Formula; Case; Method; Remark; Height of the mobile cation above the layer's middle at s = 0.28 Å [Å]; Height of the mobile cation above the layer's middle at s = 0.56 Å [Å]; Height of the mobile cation above the layer's middle at s = 0.84 Å [Å]; Height of the mobile cation above the layer's middle at s = 1.14 Å [Å]; Height of the mobile cation above the layer's middle at s = 1.43 Å [Å]; Height of the mobile cation above the layer's middle at s = 1.7 Å [Å]
a CuInP2S6-type monolayer of CuLaP2S6; uniform polarization reversal at fixed lattice, starting with the dipole pointing down, s is the path length over all atoms; r²SCAN+rVV10; not checked against measurements; 1.08; 0.85; 0.62; 0.38; 0.18; 0.00